First-principles data

formula	space group	system	theory	remark	result
amorphous Si3N4 with 4.3 F and 4.3 NH per nm²	-	etch step (*N)SiF3 + CH3F(g) → *N(CH3) + SiF4(g) (CH3F breaking the last Si-N back bond; once the site has reacted with 2 HF), at the Si that starts bonded to F at 1.57, F at 1.58, F at 1.58 and N at 1.67 Å, whose 1.67 Å bond breaks, 1.16 nm² cell	HSE06-D3(BJ)//r²SCAN+rVV10	r2SCAN+rVV10 missed its lab check on barriers; its edge-sharing tetrahedra may be unusually reactive; one patch of a glass that a learned potential made; one site of one small amorphous model; the surface is metastable, as it has a lower form	ΔE‡ relative to the adsorbed reactants 2.97 eV; barrier height relative to the separated reactants 2.59 eV; reverse activation barrier with respect to the adsorbed final state 3.49 eV
regular Si-O bond near the a-Hf0.5Zr0.5O2/a-SiO2 interface	-	1.5 Å into the amorphous SiO2 from interface 1, total charge 0, reaction: Si-O + H2 → Si-H + H-O	r²SCAN+rVV10 + transition-state theory with a kT/h prefactor	one path at one site in one model; not checked against measurements	base-10 logarithm of the zero-point-corrected forward rate in s⁻¹ at 125 °C 3.5; base-10 logarithm of the zero-point-corrected forward rate in s⁻¹ at 400 °C 7.6; log10 of the ZPE-corrected reverse rate constant in s⁻¹ at 125 °C 4.1; log10 of the ZPE-corrected reverse rate constant in s⁻¹ at 400 °C 7.9
the reaction Ni(Me-amd)* → Ni* + Me-amd* on Al-terminated NiAl(100)	-	Me-amd: N,N'-dimethylacetamidinate	harmonic transition-state theory on RPBE//rev-vdW-DF2	an earlier saddle may be higher	log10 of the rate constant of the forward reaction in s⁻¹ at 200 °C 8.2; log10 of the rate constant of the forward reaction in s⁻¹ at 300 °C 9.1; log10 of the rate constant of the forward reaction in s⁻¹ at 400 °C 9.8; log10(k_rev/s⁻¹) at 300 °C, per site at unit coverages 5.6
Ta	Im-3m	S migration by the interstitial mechanism, under 1 bar of S2, as if the solution stayed dilute and no compound formed	RPBE + harmonic transition-state theory on rescaled r²SCAN geometries and vibrations	not checked against measurements; beyond the dilute limit, so only a formal value	common logarithm of the permeability coefficient in atoms per metre per second at 100 °C 8.1; common logarithm of the permeability coefficient in atoms per metre per second at 400 °C 12.2
GaP	-	Si replacing P (SiP), charge -1, atom: Si with 4 Ga at 2.35 Å, part of the defect	r²SCAN ΔSCF	such values missed their lab check; one k-point can split like atoms by about 0.3 eV; the frozen core may make Si's shifts 10 to 20% too large	Si 2p core-level binding energy shift relative to substitutional Si on the Ga site in charge state +1 -3.56 eV; Si 2p initial-state CLS vs. Si_Ga (q = +1) -3.36 eV; final-state contribution to the Si 2p core-level shift relative to Si on the Ga site in charge state +1 -0.20 eV
C-type O3Sc2	-	F-Mg pair (FO–MgSc), charge 0, on the Sc site with 6 O at 2.12 Å, atom: F with 3 Sc at 2.17 to 2.28 Å, 1 Mg at 2.20 Å and 5 O at 2.68 to 2.76 Å, part of the defect	PBEsol ΔSCF on r²SCAN geometries	such values missed their lab check, which had only other elements	F 1s core-level binding energy shift relative to substitutional F on the O site in charge state +1 -0.42 eV
trigonal Al3Ni2	P-3m1	Ru diffusing by the vacancy mechanism, on Ni's site, paired with a vacancy of Ni, rich limits set by the pure elements or spontaneous vacancies, ignoring other compounds	PBEsol on r²SCAN geometries	the same calculation in r2SCAN missed its lab check; the whole cell distorts, so it may depend on the cell's size; diffusion in real samples may be far faster	Q with thermal equilibrium vacancies (Ni-rich limit) 4.57 eV; Q with thermal equilibrium vacancies (Al-rich limit) 3.01 eV
the reactant complex of the gas-phase protolysis Ta((CH3)3CN)(N(CH3)2)3 + CH3OH → Ta((CH3)3CN)(N(CH3)2)2(CH3O) + HN(CH3)2	-	singlet	ωB97X-D3(BJ)	-	entropy relative to the separated reactants at 298 K and 1 bar -149.4 J/(mol K); Hirshfeld group charge Q of the atoms originating from the first reactant 0.06 e